First-principles data

Q: What does DFT-HSE06 give for MoInO$_{4}$ (space group P$\bar{3}$m1, #164)?
A: The formation energy is -1.8 eV/atom.

Task: estimate the DFT-HSE06 result for ScAg$_{2}$BiS$_{4}$ (space group P2/m, #10).
Answer: formation energy -0.8 eV/atom

Q: What does MS0 give for Hf$_{4}$GaS$_{8}$ (space group F$\bar{4}$3m, #216)?
A: The formation energy is -1.4 eV/atom.

Task: estimate the rev-vdW-DF2 result for GaBiC (space group R-3m).
Answer: formation energy 0.7 eV/atom

Q: What does DFT-r2SCAN give for HfCuGa (space group P$\bar{6}$2m, #189)?
A: The formation energy is -0.4 eV/atom.

Task: estimate the DFT-r2SCAN result for Y3Co7Cu2 (space group R-3m).
Answer: formation energy -0.1 eV/atom

Q: What does SevenNet-0 (machine-learned potential) give for Ba2HfO4 (space group I4/mmm)?
A: The formation energy is -3.2 eV/atom.

Task: estimate the DFT-PBEsol result for CsScS$_{2}$ (space group P6$_{3}$/mmc, #194).
Answer: formation energy -1.8 eV/atom

Q: What does RPA@r²SCAN give for Zr$_{3}$NbFe$_{2}$ (space group P4/mmm, #123)?
A: The formation energy is -0.1 eV/atom.

Task: estimate the DFT-PBEsol result for SrTiF$_{6}$ (space group R$\bar{3}$m, #166).
Answer: formation energy -3.6 eV/atom

Q: What does r²SCAN+rVV10 give for V3MnSe8 (space group R-3m) (remark: not the ground state)?
A: The formation energy is -0.8 eV/atom.

Task: estimate the DFT-PBEsol result for SrHfSe3 (space group I4/mcm).
Answer: formation energy -1.5 eV/atom